First-principles data

DD-PBE0 on HSE06 geometries gives a B-on-Al substitution neighboring a S-on-N substitution (B_Al–S_N) in AlN (charge 0, spin 1/2, about Cs symmetry, nucleus: Al with 4 N at 1.90 to 1.93 Å, 3.12 Å from the atom with the most spin, mean of 2 alike) (remark: this charge is never the stable one) a local spin population from Voronoi analysis of 0.016 electrons.
LAK with a full core hole on r²SCAN geometries gives an O atom (neighbours Zn at 1.92 Å (which has 3 O), Zn at 1.96 Å (4 O), Zn at 2.03 Å (3 O), In at 2.35 Å (5 O); 2.66 Å from the defect) at an O vacancy (charge 0; the missing O was bonded to 1 Ga and 3 Zn; nearest metals Zn at 1.4 Å, Ga at 1.6 Å, Zn at 2.4 Å, Zn at 2.6 Å and Zn at 3.3 Å) in amorphous In-Ga-Zn oxide (In:Ga:Zn = 1:3:6) (remark: such values missed their lab check; a learned potential made the glass; includes a lasting rearrangement of the glass) a change in oxygen K-edge X-ray absorption onset energy from that of the same atom without the defect of -0.27 eV and a ΔE_centroid (O K-edge XAS, relative to the same atom without the defect) of -0.07 eV.
r²SCAN+rVV10 gives polar o-HfO2 co-doped with cation-site Gd (6.25%) and anion-site F (3.12%) (0 GPa, one Hf30Gd2O62F2 quasirandom supercell, spatially uniform +P to −P switching, tetragonal pathway) (remark: the tetragonal structure is distorted; 4f levels left out) an average volume per cation in the transition-state structure of 33.75 Å3 and a calculated bandgap energy (at the transition state) of 5.18 eV.
r²SCAN+rVV10 gives a w-Al0.67Sc0.33N(0001) capacitor (Mo(110) electrodes, shorted, V = 0) (8 cation planes thick, ordered alloy with zigzag chains of the rarer cation, bcc Mo strained to fit the film, single domain, with Ti in place of the metal of the electrode's first plane at its top interface, polarized away from the top interface) (remark: not checked against measurements) a ΔSBH_n (top interface, relative to unmodified) of -0.57 eV.
harmonic transition-state theory on rev-vdW-DF2 predicts that the reaction MoCl4* + Al* → MoCl3* + AlCl* on Mo(321) precovered with 5.4 Al per nm² (1.11 nm² cell) (remark: this method missed its lab check on clean surfaces' barriers; it may split as it lands; only an estimate, as no saddle converged; may be too fast, as any rise to the separated fragments isn't counted) has a log10 k_fwd (s⁻¹ per site, unit coverages) at 200 °C of 5.6, a log10 k_fwd (s⁻¹ per site, unit coverages) at 300 °C of 6.9 and a log10 k_fwd (s⁻¹ per site, unit coverages) at 400 °C of 7.9.
HSE gives Ni on Hf's site in HfSiO4 (space group I41/amd) (charge 0, spin 1, about C1 symmetry, nucleus: Hf with 8 O at 2.08 to 2.29 Å, 3.28 Å from the atom with the most spin) (remark: hardly checked against measurements for such a metal; the isotropic part lacks core polarization) a hafnium-177 hyperfine interaction tensor eigenvalue closest to zero of -1.34 MHz, a principal component of A(¹⁷⁷Hf) with the second-largest magnitude of -1.52 MHz and a hafnium-177 hyperfine interaction tensor eigenvalue farthest from zero of -1.63 MHz.
HISS predicts that a Si dangling bond (backed by two Si and one Ge, a centre of the Pb family) near the interface of SiO2 on Si0.5Ge0.5(001) with the in-plane lattice parameter of the Si0.5Ge0.5 fixed to that of Si (0.9 Å into the Si0.5Ge0.5 from interface 1, total charge 0, reaction: Si• + HF → Si-F + H) (remark: one path at one site in one model; the released atom ends up bonded, not free; an end point may not be fully relaxed; more than one step, with one saddle converged; not checked against measurements) has a forward activation energy of 1.52 eV.
GGA-PBEsol gives In_4 cluster on the clean distorted cubic TaN(100) surface (prior to any reaction with the substrate) (remark: the same calculation in r2SCAN+rVV10 missed its lab check; the heaped form may be barely stable, or a saddle; a soft, vacancy-free slab, unlike the real crystal) an energy change on going from the flat-lying to the heaped or upright form of 0.84 eV.